{"formula": "tetragonal LaRh2Si2N", "sg": "I4/mmm, no. 139", "xc": "DFT-PBEsol", "formation energy [eV per atom]": -1.21}